DFT results

P–K pair (neutral atoms, isolated), lowest-lying state found, measured from the free-atom dissociation limit by scalar-relativistic r²SCAN (remark: not checked against measurements) -> pair potential V(r) at r = 1.6 Å 6.884 eV, pair potential V(r) at r = 1.8 Å 3.427 eV, pair potential V(r) at r = 2 Å 1.802 eV, pair potential V(r) at r = 2.2 Å 0.296 eV, pair potential V(r) at r = 2.4 Å -0.577 eV, pair potential V(r) at r = 2.6 Å -0.978 eV
pristine Ru(0001), tetrakis(tert-butoxo)hafnium adsorbed on a full inhibitor layer of butanethiol (bound by BuSH → C4H9S* + ½ H2; 5.7 per nm²), less one molecule per cell,, 1.57 nm² periodic slab model by rev-vdW-DF2//r²SCAN+rVV10 (remark: not checked against measurements) -> E$_{ads}$ of the molecule (negative = bound) -0.72 eV
gas-phase reaction between MoO$_{2}$F$_{2}$ and H$_{2}$ yielding the addition product Mo(OH)$_{2}$F$_{2}$ by ωB97X-D3(BJ) -> Hirshfeld charge q_Mo in reactant 1 1.10 e, length of the reacting H–H bond in the second reactant 0.76 Å, bond order (Mayer) of the second reactant's H-H bond involved in the reaction 1.00
silicon-doped wurtzite AlN (6.25% of the cation sites) with 2.08% compensating cation vacancies, (0001)-oriented film at 0% biaxial strain, single Al$_{44}$Si$_{3}$N$_{48}$ special quasirandom structure by r²SCAN+rVV10 -> average Born dynamical charge of Al transverse to the c axis 2.54 e, mean Born dynamical charge of Al along [0001] or [001] (c axis) 2.70 e, average Born dynamical charge of Si transverse to the c axis 3.08 e, mean Born dynamical charge of Si along [0001] or [001] (c axis) 3.16 e, average Born dynamical charge of N transverse to the c axis -2.52 e, mean Born dynamical charge of N along [0001] or [001] (c axis) -2.67 e